Zn$_2$SnGeAs$_4$ in I$\bar{4}$, point defect H$_{\mathrm{i}}$
functional: r2SCAN, against HSE06's band edges
defect's donor level, below the conduction-band bottom: 0.09 eV
defect's deepest level, from the nearer band edge: 0.09 eV
defect's acceptor level, above the valence-band top: 0.78 eV
formation energy of interstitial H⁺ at the valence-band top: 1.18 eV

Hf$_3$GeSi$_2$O$_{12}$ in C2/c, point defect Ni$_{\mathrm{i}}$
functional: r2SCAN, against HSE06's band edges
defect's donor level, below the conduction-band bottom: 2.02 eV
defect's acceptor level, above the valence-band top: 4.98 eV
defect's deepest level, from the nearer band edge: 2.82 eV

AgCu2PS4 in Pmn21, Ni on Cu's site
functional: r2SCAN, against HSE06's band edges
defect's donor level, below the conduction-band bottom: 1.84 eV
defect's acceptor level, above the valence-band top: 1.62 eV
defect's deepest level, from the nearer band edge: 0.80 eV
peak energy of the acceptor's emission: 1.42 eV
defect's classical barrier to capture: 2.45 eV

K4Cu2Te2S in C2/c, Ni on Cu's site
functional: r2SCAN, against HSE06's band edges
defect's donor level, below the conduction-band bottom: 2.21 eV
defect's acceptor level, above the valence-band top: 2.17 eV
defect's deepest level, from the nearer band edge: 0.66 eV
peak of the defect's emission: 1.77 eV
defect's classical barrier to capture: 1.94 eV

Be$_3$WN$_4$ in Pmn2$_1$, point defect Cu$_{\mathrm{i}}$
functional: a hydrogen-like model (on r2SCAN's band mass)
remark: a hydrogen-like estimate
defect's donor level, below the conduction-band bottom: 0.12 eV

Ba$_2$B$_4$Se$_{13}$ in P2$_1$/c, point defect H$_{\mathrm{i}}$
functional: r2SCAN, against HSE06's band edges
defect's donor level, below the conduction-band bottom: 1.47 eV
defect's deepest level, from the nearer band edge: 0.78 eV
defect's acceptor level, above the valence-band top: 0.78 eV
formation energy of interstitial H⁺ at the valence-band top: 0.60 eV

olivine-type BeAl$_2$O$_4$, point defect H$_{\mathrm{i}}$
functional: r2SCAN, against HSE06's band edges
defect's donor level, below the conduction-band bottom: 2.79 eV
defect's acceptor level, above the valence-band top: 5.53 eV
defect's deepest level, from the nearer band edge: 2.79 eV
formation energy of interstitial H⁺ at the valence-band top, from H2 gas: -1.66 eV

Cu$_2$SiSe$_3$ in Imm2, point defect H$_{\mathrm{i}}$
functional: r2SCAN, against HSE06's band edges
defect's donor level, below the conduction-band bottom: 0.34 eV
defect's acceptor level, above the valence-band top: 0.18 eV
defect's deepest level, from the nearer band edge: 0.18 eV
formation energy of interstitial H⁺ at the valence-band top: 1.49 eV

InCl in Cmcm, point defect H$_{\mathrm{i}}$
functional: r2SCAN+rVV10, against HSE06's band edges
defect's donor level, below the conduction-band bottom: 0.90 eV
defect's acceptor level, above the valence-band top: 0.54 eV
defect's deepest level, from the nearer band edge: 0.54 eV
formation energy of interstitial H⁺ at the valence-band top: 1.00 eV

TiPtSi in F-43m, interstitial H
functional: r2SCAN+rVV10, against HSE06's band edges
defect's donor level, below the conduction-band bottom: 0.53 eV
defect's acceptor level, above the valence-band top: 1.15 eV
defect's deepest level, from the nearer band edge: 0.53 eV
formation energy of interstitial H⁺ at the valence-band top: 0.97 eV

ScAl$_3$N$_4$ in Pm$\bar{3}$m, point defect F$_{\mathrm{N}}$
functional: r2SCAN, against HSE06's band edges
defect's donor level, below the conduction-band bottom: 0.42 eV
depth of F's deepest level: 0.42 eV

Na$_3$PoF in Pm$\bar{3}$m, point defect H$_{\mathrm{i}}$
functional: r2SCAN+rVV10, against HSE06's band edges
defect's donor level, below the conduction-band bottom: 1.28 eV
defect's deepest level, from the nearer band edge: 0.98 eV
formation energy of interstitial H⁺ at the valence-band top: 0.95 eV